r2SCAN on r2SCAN+rVV10 geometries predicts that a Pca2_1 ZrO₂ (010) slab in vacuum (6 cation layers) (top and bottom surfaces each losing 2 O per 27 Å² cell and gaining 2 F per O lost, polar direction c) (remark: not checked against measurements; it may have no barrier to the lower form; only metastable) has an E_surf (mean of both faces, relative to the crystal and free HF and H2O at 0 K) of -1.14 J m-2, a total energy referenced to the monoclinic (P21/c) bulk crystal and isolated HF and H₂O at T = 0 K of -268.6 meV per cation, an energy of the exchange reaction between the bare film and HF, evolving H₂O, per O replaced by 2 F (negative if exothermic) of -2.514 eV and an abs(E_vac(top face) − E_vac(bottom face)) of 1.82 eV.
LDA on r2SCAN+rVV10 geometries predicts that a Pca2_1 HfO₂ (011) slab in vacuum (6 cation layers) (P along [001], double-sided H₂O adsorption (3 per face) with 1 H⁺ removed at P+ and re-adsorbed at P−, all per 37 Å² cell) (remark: not checked against measurements) has an E_surf (mean of both faces, relative to the crystal and free H2O at 0 K) of -0.51 J m-2, a relative energy (references: bulk monoclinic P21/c and free H₂O, 0 K) of -147.8 meV per cation, an E(parent bulk) − E(monoclinic P21/c bulk) of 48.6 meV per cation and a ΔE per cell for H₂O uptake by the bare film (ΔE < 0 is favorable) of -12.049 eV.
r2SCAN+rVV10 predicts that an unsupported 6-cation-layer Hf₀.₅Zr₀.₅O₂ (100) slab cleaved from the monoclinic P21/c phase (ordered in alternate Hf and Zr planes, both in-plane lattice constants strained by -3%, zero adsorbate coverage) (remark: not checked against measurements) has an E_surf (mean of both faces, relative to the equally strained crystal) of 2.17 J m-2, an energy with respect to strain-free monoclinic bulk (P21/c) of 658.8 meV per cation, a total energy of the uncleaved crystal at matching strain relative to that of undeformed monoclinic bulk (space group P21/c) of 75.0 meV per cation and an abs(E_vac(top face) − E_vac(bottom face)) of 0.00 eV.